{"formula": "an O vacancy in amorphous In-Ga-Zn oxide (In:Ga:Zn = 1:1:4)", "case": "156-atom sample no. 1", "xc": "HSE06 (relaxed in HSE06) + transition-state theory with r²SCAN prefactors", "remark": "a learned potential made the glass; not checked against measurements; the highest saddle's energy is only estimated", "E_a from an Arrhenius fit of the defect diffusivity over 100–400 °C, charge state +2 [eV]": 1.67, "Arrhenius pre-exponential of the diffusivity as log10(D_0 in cm²/s), q = +2, T = 100–400 °C": -1.6}
{"formula": "H interstitial in amorphous InGaZnO₄ (cooling rate 270 K/ps)", "case": "number of atoms: 168, sample index: 3", "xc": "HSE06 + transition-state theory with r²SCAN prefactors", "remark": "a learned potential made the glass; the activation energy is too high, to judge by measurements", "E_a from an Arrhenius fit of the defect diffusivity over 100–400 °C, charge state +1 [eV]": 1.58, "Arrhenius pre-exponential of the diffusivity as log10(D_0 in cm²/s), q = +1, T = 100–400 °C": -1.2}
{"formula": "interstitial H in amorphous In-Ga-Zn oxide (In:Ga:Zn = 1:2:1)", "case": "171-atom sample no. 6", "xc": "r²SCAN + transition-state theory", "remark": "a learned potential made the glass; the activation energy is too high, to judge by measurements", "E_a from an Arrhenius fit of the defect diffusivity over 100–400 °C, charge state +1 [eV]": 1.20, "Arrhenius pre-exponential of the diffusivity as log10(D_0 in cm²/s), q = +1, T = 100–400 °C": -1.7}
{"formula": "hydrogen interstitial defect in amorphous In-Ga-Zn oxide of metal composition In:Ga:Zn = 1:4:1", "case": "average of all samples", "xc": "HISS + transition-state theory with r²SCAN prefactors", "remark": "a learned potential made the glass; the activation energy is too high, to judge by measurements", "E_a from an Arrhenius fit of the defect diffusivity over 100–400 °C, charge state +1 [eV]": 1.51}
{"formula": "interstitial H in amorphous In-Ga-Zn oxide (In:Ga:Zn = 4:2:3)", "case": "mean over samples", "xc": "HISS + transition-state theory with r²SCAN prefactors", "remark": "a learned potential made the glass; the activation energy is too high, to judge by measurements", "E_a from an Arrhenius fit of the defect diffusivity over 100–400 °C, charge state +1 [eV]": 1.51}
{"formula": "O-site vacancy in amorphous quaternary In–Ga–Zn–O, In:Ga:Zn = 2:3:1", "case": "average of all samples", "xc": "HSE06 (relaxed in HSE06) + transition-state theory with r²SCAN prefactors", "remark": "a learned potential made the glass; not checked against measurements", "E_a from an Arrhenius fit of the defect diffusivity over 100–400 °C, charge state +2 [eV]": 1.54}
{"formula": "H_i in a-Ga-Zn-O (Ga:Zn = 5:1)", "case": "number of atoms: 174, sample index: 2", "xc": "DD-PBE0 + transition-state theory with r²SCAN prefactors", "remark": "a learned potential made the glass; the activation energy is too high, to judge by measurements", "E_a from an Arrhenius fit of the defect diffusivity over 100–400 °C, charge state +1 [eV]": 0.87, "Arrhenius pre-exponential of the diffusivity as log10(D_0 in cm²/s), q = +1, T = 100–400 °C": -2.6}
{"formula": "interstitial H in amorphous In-Zn oxide (In:Zn = 1:3)", "case": "153-atom sample no. 2", "xc": "HSE06 (relaxed in HSE06) + transition-state theory with r²SCAN prefactors", "remark": "a learned potential made the glass; the activation energy is too high, to judge by measurements", "E_a from an Arrhenius fit of the defect diffusivity over 100–400 °C, charge state +1 [eV]": 1.51, "Arrhenius pre-exponential of the diffusivity as log10(D_0 in cm²/s), q = +1, T = 100–400 °C": -0.4}
{"formula": "interstitial H in amorphous In-Ga-Zn oxide (In:Ga:Zn = 3:1:1)", "case": "168-atom sample no. 6", "xc": "HSE06 (relaxed in HSE06) + transition-state theory with r²SCAN prefactors", "remark": "a learned potential made the glass; the activation energy is too high, to judge by measurements", "E_a from an Arrhenius fit of the defect diffusivity over 100–400 °C, charge state +1 [eV]": 1.44, "Arrhenius pre-exponential of the diffusivity as log10(D_0 in cm²/s), q = +1, T = 100–400 °C": -1.7}
{"formula": "H_i in a-In-Ga-O (In:Ga = 3:1)", "case": "number of atoms: 180, sample index: 4", "xc": "HSE06 + transition-state theory with r²SCAN prefactors", "remark": "a learned potential made the glass; the activation energy is too high, to judge by measurements", "E_a from an Arrhenius fit of the defect diffusivity over 100–400 °C, charge state +1 [eV]": 0.96, "Arrhenius pre-exponential of the diffusivity as log10(D_0 in cm²/s), q = +1, T = 100–400 °C": -2.2}
{"formula": "V_O defect in amorphous In-Ga oxide, In/Ga = 1/2", "case": "number of atoms: 180, sample index: 2", "xc": "HSE06 (relaxed in HSE06) + transition-state theory with r²SCAN prefactors", "remark": "a learned potential made the glass; not checked against measurements; corrected for the glass's own relaxation", "E_a from an Arrhenius fit of the defect diffusivity over 100–400 °C, charge state +2 [eV]": 1.59, "Arrhenius pre-exponential of the diffusivity as log10(D_0 in cm²/s), q = +2, T = 100–400 °C": -1.1}
{"formula": "hydrogen interstitial defect in amorphous In-Ga-Zn oxide of metal composition In:Ga:Zn = 2:1:2", "case": "number of atoms: 161, sample index: 5", "xc": "HISS + transition-state theory with r²SCAN prefactors", "remark": "a learned potential made the glass; the activation energy is too high, to judge by measurements", "E_a from an Arrhenius fit of the defect diffusivity over 100–400 °C, charge state +1 [eV]": 1.58, "Arrhenius pre-exponential of the diffusivity as log10(D_0 in cm²/s), q = +1, T = 100–400 °C": -1.1}